First-principles data

When La<sub>5</sub>ZnSe<sub>4</sub> (space group I4/mmm) is calculated with r2SCAN+rVV10, the real part of the dielectric constant at a wavelength of 633 nm is -2.4 and the imaginary part of the dielectric function at 633 nm is 5.8.